r²SCAN+rVV10 gives MgMnO3 (R-3) a heat of formation of -2.51 eV atom⁻¹.